Simulation summary

[MACE-MPA-0+D3(BJ) (machine-learned potential)] orthorhombic gadolinium bismuth oxide (Gd₃BiO₇) (Cmcm), neutral gadolinium-site vacancy (8-fold site), 44-atom supercell, elemental reference states: formation energy = 12.51 eV